First-principles data

According to rev-vdW-DF2, the band of the symmetric Si-C stretch of CH3 bonded to Si (mixed with the symmetric Si-O stretch of O bonded to two Si; one mode per cell) at the reacting site before the step O-SiMe3* + [AlMe2(OiPr)]2 → O-Al2Me3(OiPr)2* + SiMe4 (earlier: SiMe3(NMe2) binds at O-H and loses NMe2 as HNMe2) on SiO2(101) (α-cristobalite, 4.9 single silanols/nm²) (1.6 nm² cell) (remark: such values missed their lab check in r2SCAN+rVV10; less sure, as it couples to atoms that were held) has a harmonic wavenumber of 579 cm^-1. At the r²SCAN level, tetragonal Ti2N (P42/mnm, no. 136) (anti-rutile-type structure, in shear on (010) along [001], other stresses relaxed) shows an initial shear modulus of 153 GPa.